Calculated properties

When trigonal Ni2InSe3 (P-3m1, trigonal) is calculated with DFT (r2SCAN), the shear elastic modulus is 31.8 GPa, the tensile modulus is 81.7 GPa, the Poisson's coefficient ν is 0.28, the mass density is 6.82 g/cm3, the bulk modulus of elasticity is 62.5 GPa and the Ranganathan–Ostoja-Starzewski anisotropy index is 0.61. When HfRhPtZn (I-4m2) is calculated with DFT (r2SCAN), the shear elastic modulus is 78.6 GPa, the tensile modulus is 209 GPa, the Poisson's coefficient ν is 0.33, the mass density is 14.5 g/cm3, the bulk modulus of elasticity is 201 GPa and the Ranganathan–Ostoja-Starzewski anisotropy index is 0.85. When cubic Tb6Mn23 (Fm-3m, cubic) is calculated with DFT (r2SCAN), the shear elastic modulus is 58.2 GPa, the tensile modulus is 135 GPa, the Poisson's coefficient ν is 0.16, the mass density is 7.09 g/cm3, the bulk modulus of elasticity is 67.2 GPa and the Ranganathan–Ostoja-Starzewski anisotropy index is 0.00. We ran DFT (r2SCAN) on monoclinic Ca2InRuO6 (P21/c, monoclinic) and found that its shear elastic modulus is 76.2 GPa, its tensile modulus is 198 GPa, its Poisson's coefficient ν is 0.30, its mass density is 5.36 g/cm3, its bulk modulus of elasticity is 163 GPa and its Ranganathan–Ostoja-Starzewski anisotropy index is 0.11. We ran r²SCAN+rVV10 on Ba4SnSb4 (P42/nmc) and found that its shear elastic modulus is 16.3 GPa, its tensile modulus is 42.1 GPa, its Poisson's coefficient ν is 0.29, its mass density is 5.19 g/cm3, its bulk modulus of elasticity is 32.9 GPa and its Ranganathan–Ostoja-Starzewski anisotropy index is 0.60. When hexagonal Hf6RhAs2 (P-62m, hexagonal) is calculated with DFT (r2SCAN), the shear elastic modulus is 81.7 GPa, the tensile modulus is 206 GPa, the Poisson's coefficient ν is 0.26, the mass density is 12.7 g/cm3, the bulk modulus of elasticity is 145 GPa and the Ranganathan–Ostoja-Starzewski anisotropy index is 0.14. We ran r²SCAN+rVV10 on triclinic Ag2Te2Se (P-1, triclinic) and found that its shear elastic modulus is 13.4 GPa, its tensile modulus is 35.5 GPa, its Poisson's coefficient ν is 0.33, its mass density is 7.05 g/cm3, its bulk modulus of elasticity is 30.7 GPa and its Ranganathan–Ostoja-Starzewski anisotropy index is 2.0. We ran r²SCAN+rVV10 on Mg3Hg2Se5 (I-4m2) and found that its shear elastic modulus is 15.0 GPa, its tensile modulus is 41.0 GPa, its Poisson's coefficient ν is 0.37, its mass density is 5.31 g/cm3, its bulk modulus of elasticity is 51.5 GPa and its Ranganathan–Ostoja-Starzewski anisotropy index is 1.3. When rhombohedral Y2PS (R-3m, rhombohedral) is calculated with DFT (r2SCAN), the shear elastic modulus is 62.4 GPa, the tensile modulus is 153 GPa, the Poisson's coefficient ν is 0.22, the mass density is 4.53 g/cm3, the bulk modulus of elasticity is 92.4 GPa and the Ranganathan–Ostoja-Starzewski anisotropy index is 0.61. We ran r²SCAN+rVV10 on orthorhombic SmTe3 (samarium tritelluride) (Cmcm, orthorhombic) and found that its shear elastic modulus is 25.1 GPa, its tensile modulus is 63.6 GPa, its Poisson's coefficient ν is 0.27, its mass density is 7.22 g/cm3, its bulk modulus of elasticity is 40.9 GPa and its Ranganathan–Ostoja-Starzewski anisotropy index is 1.9. We ran DFT (r2SCAN) on tetragonal Hf2Ag (I4/mmm, tetragonal) and found that its shear elastic modulus is 57.9 GPa, its tensile modulus is 150 GPa, its Poisson's coefficient ν is 0.29, its mass density is 12.6 g/cm3, its bulk modulus of elasticity is 121 GPa and its Ranganathan–Ostoja-Starzewski anisotropy index is 0.72. When BaPt4As6 (C2/c) is calculated with DFT (r2SCAN), the shear elastic modulus is 62.0 GPa, the tensile modulus is 159 GPa, the Poisson's coefficient ν is 0.29, the mass density is 10.3 g/cm3, the bulk modulus of elasticity is 124 GPa and the Ranganathan–Ostoja-Starzewski anisotropy index is 0.62. When monoclinic Ba6IrAu (C2/m, monoclinic) is calculated with r²SCAN+rVV10, the shear elastic modulus is 7.6 GPa, the tensile modulus is 19.0 GPa, the Poisson's coefficient ν is 0.25, the mass density is 5.05 g/cm3, the bulk modulus of elasticity is 11.8 GPa and the Ranganathan–Ostoja-Starzewski anisotropy index is 0.91. We ran DFT (r2SCAN) on hexagonal Ti4ZnC2Bi (P-6m2, hexagonal) and found that its shear elastic modulus is 75.1 GPa, its tensile modulus is 188 GPa, its Poisson's coefficient ν is 0.25, its mass density is 6.87 g/cm3, its bulk modulus of elasticity is 124 GPa and its Ranganathan–Ostoja-Starzewski anisotropy index is 0.19. We ran DFT (r2SCAN) on Sc2HfZrP4 (P2/m) and found that its shear elastic modulus is 80.1 GPa, its tensile modulus is 198 GPa, its Poisson's coefficient ν is 0.23, its mass density is 5.45 g/cm3, its bulk modulus of elasticity is 123 GPa and its Ranganathan–Ostoja-Starzewski anisotropy index is 0.65. When monoclinic Sc2Ti2C3 (C2/m, monoclinic) is calculated with DFT (r2SCAN), the shear elastic modulus is 112 GPa, the tensile modulus is 269 GPa, the Poisson's coefficient ν is 0.20, the mass density is 4.05 g/cm3, the bulk modulus of elasticity is 151 GPa and the Ranganathan–Ostoja-Starzewski anisotropy index is 0.04. When tetragonal SrSnS2 (P4/mmm, tetragonal) is calculated with r²SCAN+rVV10, the shear elastic modulus is 30.8 GPa, the tensile modulus is 78.6 GPa, the Poisson's coefficient ν is 0.27, the mass density is 4.36 g/cm3, the bulk modulus of elasticity is 57.8 GPa and the Ranganathan–Ostoja-Starzewski anisotropy index is 1.9. When monoclinic AgPdTe4 (P2/m, monoclinic) is calculated with r²SCAN+rVV10, the shear elastic modulus is 23.2 GPa, the tensile modulus is 61.5 GPa, the Poisson's coefficient ν is 0.32, the mass density is 7.84 g/cm3, the bulk modulus of elasticity is 55.8 GPa and the Ranganathan–Ostoja-Starzewski anisotropy index is 1.8. We ran DFT (r2SCAN) on orthorhombic Cr5Rh6Pt (Immm, orthorhombic) and found that its shear elastic modulus is 118 GPa, its tensile modulus is 295 GPa, its Poisson's coefficient ν is 0.26, its mass density is 10.8 g/cm3, its bulk modulus of elasticity is 201 GPa and its Ranganathan–Ostoja-Starzewski anisotropy index is 0.72. When VMo2C2 (R-3m) is calculated with DFT (r2SCAN), the shear elastic modulus is 127 GPa, the tensile modulus is 332 GPa, the Poisson's coefficient ν is 0.31, the mass density is 8.04 g/cm3, the bulk modulus of elasticity is 293 GPa and the Ranganathan–Ostoja-Starzewski anisotropy index is 0.74. When Nb2AsP (Imm2) is calculated with DFT (r2SCAN), the shear elastic modulus is 106 GPa, the tensile modulus is 267 GPa, the Poisson's coefficient ν is 0.26, the mass density is 7.22 g/cm3, the bulk modulus of elasticity is 181 GPa and the Ranganathan–Ostoja-Starzewski anisotropy index is 0.45. We ran DFT (r2SCAN) on tetragonal RuRh2Ga4 (I4/mmm, tetragonal) and found that its shear elastic modulus is 76.3 GPa, its tensile modulus is 201 GPa, its Poisson's coefficient ν is 0.31, its mass density is 9.33 g/cm3, its bulk modulus of elasticity is 180 GPa and its Ranganathan–Ostoja-Starzewski anisotropy index is 0.47. We ran DFT (r2SCAN) on BaSr2Pt9 (R-3m) and found that its shear elastic modulus is 61.3 GPa, its tensile modulus is 161 GPa, its Poisson's coefficient ν is 0.32, its mass density is 14.6 g/cm3, its bulk modulus of elasticity is 145 GPa and its Ranganathan–Ostoja-Starzewski anisotropy index is 0.24. We ran DFT (r2SCAN) on hexagonal Zr6RuAs2 (P-62m, hexagonal) and found that its shear elastic modulus is 65.7 GPa, its tensile modulus is 169 GPa, its Poisson's coefficient ν is 0.28, its mass density is 7.40 g/cm3, its bulk modulus of elasticity is 130 GPa and its Ranganathan–Ostoja-Starzewski anisotropy index is 0.11.